Calculated properties

unsupported (-101) nanosheet comprising 8 cationic layers of m-ZrO2 (P21/c), under -3% biaxial strain, clean surfaces | one-shot HSE06 on r²SCAN+rVV10 orbitals and geometries (remark: not checked against measurements; the k-mesh can miss a band edge) | electron affinity (from the bulk band edge, mean of both faces): 2.13 eV
gaseous Si(NH2)4, name: tetraaminosilane | CCSD(T)//ωB97X-D3(BJ) (remark: not checked against measurements) | vertical ionization energy: 9.32 eV | adiabatic ionization energy: 8.61 eV
Mg2Cu [Fddd], (001) top surface, in-plane current perpendicular to [110], single crystal, fully diffuse surfaces, axes chosen so that a < b < c | r²SCAN + a Boltzmann size-effect model (remark: not checked against measurements; its bulk resistivity comes from a calculation that missed its lab check) | square-wire resistivity at 295 K (5 nm wide): 31.4 μΩ cm | square-wire resistivity at 295 K (10 nm wide): 18.5 μΩ cm | square-wire resistivity at 295 K (20 nm wide): 11.9 μΩ cm
copper dialuminide [I4/mcm], free-standing (110) nanofilm (thickness 0.99 nm), atomic layers: 9, termination: Al on both faces, as-cut spacing to next Al layer: 1.35 Å, temperature: 300 K, transport direction: [001] | PBEsol on rescaled r²SCAN geometries (remark: not checked against measurements) | ballistic conductance per width: 11.9 G₀/nm | ballistic conductance per cross-sectional area: 0.926 ×10¹⁵ S/m² | ratio to the bulk's ballistic conductance per area: 0.810 | ratio to the bulk's conductivity (at the same constant relaxation time): 0.600